DFT results

| Crystal | Symmetry | System | Method | Remark | Result |
|---|---|---|---|---|---|
| Cu3AsS4 | P-43m | germanium substitutional on sulfur, 1 of 16 replaced | MS-PBEl | doubtful: the average over energy may be far from the value at the Fermi level itself, and can even change the other way | average DOS within approximately ±0.4 eV of the Fermi level 0.363 states/eV per atom |
| NbNi14Zn | P4/mmm | cobalt substitutional on nickel (site 4 of 5), 1 of 28 replaced | DFT (r2SCAN) | - | average DOS within approximately ±0.4 eV of the Fermi level 0.952 states/eV per atom; spin polarization around the Fermi energy -67.22 %; net μ_spin per cell 15.21 Bohr magnetons; largest single-site spin moment (m_max) 1.681 Bohr magnetons |
| NbW4CN4 | P3m1 | P substituting for N (site 3 of 4), 25% P | DFT-PBEsol | - | average DOS within approximately ±0.4 eV of the Fermi level 0.458 states/eV per atom |
| La2Zn5Al3 | P-4m2 | - | DFT-PBEsol | - | average DOS within approximately ±0.4 eV of the Fermi level 0.438 states/eV per atom |
| Sr5MgZn2 | Fmmm | neutral Zn-on-Mg antisite, 32-atom cell | DFT-PBEsol | - | average DOS within approximately ±0.4 eV of the Fermi level 1.125 states/eV per atom |
| Fe8Al | I4/mmm | neutral hydrogen in an interstitial position, 27-atom supercell | MS-PBEl | - | average DOS within approximately ±0.4 eV of the Fermi level 0.761 states/eV per atom; spin polarization around the Fermi energy -28.75 %; net μ_spin per cell 58.23 Bohr magnetons; largest single-site spin moment (m_max) 2.537 Bohr magnetons |
| Ta2Ru5As | Pbam | - | HLE17 | - | average DOS within approximately ±0.4 eV of the Fermi level 0.529 states/eV per atom |
| Ca5GaGe2 | I4/mcm | indium substitutional on germanium, 1 of 8 replaced | optPBE-vdW | - | average DOS within approximately ±0.4 eV of the Fermi level 0.680 states/eV per atom |
| MgLa2YO | P4/mmm | neutral yttrium-on-lanthanum antisite, 30-atom supercell | vdW-DF-cx | - | average DOS within approximately ±0.4 eV of the Fermi level 0.865 states/eV per atom |
| Sc5Ge3 | P63/mcm | - | r2SCAN+D3(BJ) | - | average DOS within approximately ±0.4 eV of the Fermi level 0.566 states/eV per atom |
| Au7ZnIn2Sb2 | Fmmm | platinum substitutional on gold (6-fold site), 1 of 14 replaced | r2SCAN-L | - | average DOS within approximately ±0.4 eV of the Fermi level 0.365 states/eV per atom |
| PtAgBi6 | R-3 | - | hybrid DFT (HSE06) | doubtful | average DOS within approximately ±0.4 eV of the Fermi level 0.391 states/eV per atom |
| ScRh6Ga5 | C2/m | neutral scandium-on-rhodium antisite (next to 7 Ga, 6 Rh and 1 Sc), 36-atom supercell | TASK | - | average DOS within approximately ±0.4 eV of the Fermi level 0.352 states/eV per atom |
| ScCr2Pd9 | P4/mmm | neutral palladium vacancy (site 1 of 4), 48-atom supercell | DFT-PBEsol | not the ground state | average DOS within approximately ±0.4 eV of the Fermi level 1.042 states/eV per atom; spin polarization around the Fermi energy 42.61 %; largest single-site spin moment (m_max) 2.841 Bohr magnetons |
| Hf4SnSe8Te2 | P3m1 | - | MVS | - | average DOS within approximately ±0.4 eV of the Fermi level 0.083 states/eV per atom |
| La3Pd5Si | C2/m | platinum substitutional on palladium (12-fold site), 1 of 20 replaced | MS-B86bl | - | average DOS within approximately ±0.4 eV of the Fermi level 0.510 states/eV per atom |
| Hf3Ni7 | P-1 | titanium substitutional on hafnium (12-fold site), 8.33% Ti-doped | r2SCAN+SOC | - | average DOS within approximately ±0.4 eV of the Fermi level 0.653 states/eV per atom |
| RhBiS2 | R-3m | oxygen substitutional on sulfur, 1 of 14 replaced | optPBE-vdW | - | average DOS within approximately ±0.4 eV of the Fermi level 0.272 states/eV per atom |
| 2Ha-tantalum diselenide | - | - | r2SCAN+D3(BJ) | doubtful: a reported test of magnetic order or of stability may not show what is said of it | average DOS within approximately ±0.4 eV of the Fermi level 0.624 states/eV per atom |
| Hf2Nb2VC5 | R3m | molybdenum substitutional on vanadium, 1 of 4 replaced | hybrid DFT (HSE06) | - | average DOS within approximately ±0.4 eV of the Fermi level 0.220 states/eV per atom |
| LaMo2Si2C | P4/mmm | tin substitutional on silicon, 1 of 8 replaced | LDA (VWN) | - | average DOS within approximately ±0.4 eV of the Fermi level 0.550 states/eV per atom |
| LaIrCoP2 | I-4m2 | arsenic substitutional on phosphorus, 25% As-doped | DFT-PBEsol | - | average DOS within approximately ±0.4 eV of the Fermi level 0.662 states/eV per atom |
| Ca2AgTeO6 | P1 | S substituting for O (site 4 of 6), 1 in 18 | DFT-PBEsol | - | average DOS within approximately ±0.4 eV of the Fermi level 0.264 states/eV per atom |
| La2Rh4ZnGa3 | P-4m2 | nickel substitutional on zinc, 1 of 4 replaced | BEEF-vdW | - | average DOS within approximately ±0.4 eV of the Fermi level 0.559 states/eV per atom |